cubic Pd₁₂In₃Pb intermetallic in Im3̄m; MACE-MPA-0 (machine-learned potential); compression modulus: 123 GPa
orthorhombic magnesium zinc tin oxide (MgZnSn₂O₆) in Pmc2₁; DFT-PBE; average volume per atom: 11.4 Å^3/atom
MoWS2Se2, sheet; DFT-PBE (remark: doubtful); E_vac − E_CBM: 4.23 eV
rhombohedral InGa₃C₆N₁₂ in R3; DFT-PBEsol; static εr: 11.8
trigonal Mg₃STe₂ in P3̄m1; DFT-HSE06; calculated lowest direct bandgap: 1.999 eV
GeSi2O6 in C2; DFT-PBEsol; E_form: -2.48 eV/atom
indium nitride (InN), (101̄0) surface plane, 15.3 Å thin film; DFT-PBE; calculated band gap: 0.25 eV [measured: bulk InN (wurtzite, P63mc): band gap 0.7 eV (298 K, approximate)]
monoclinic In₂Ga₄PSb₅ in Pm, mercury substitutional on indium (next to 4 Sb), substitution level 1/4; DFT-r2SCAN (remark: doubtful: it includes the strain energy of another functional's geometry); energy of substitution: 0.84 eV
8H-SiC in P63mc, B substituting for C (site 1 of 4), 3.12% B; PBE+D4; calculated widest DOS gap near the Fermi level EF: 1.268 eV; calculated HOMO-LUMO gap: 0.000 eV [measured: undoped SiC (8H, P63mc): band gap 2.86 eV (indirect, exciton gap)]
L12 LaSn3 in Pm-3m, (111) surface, 13.7 Å film; SevenNet-l3i5 (machine-learned potential); specific surface energy: 0.33 J m⁻²
hexagonal BaPt₅ intermetallic in P6/mmm, silver substitutional on platinum (6-fold site), doped with 6.67% silver; DFT-PBE (remark: doubtful: the average over energy may be far from the value at the Fermi level itself, and can even change the other way); near-Fermi-level density of states (DOS, window half-width ≈ 0.4 eV): 0.715 states/eV per atom
Hf2ZrTiO8 in P1; DFT-PBEsol; static εr: 22.5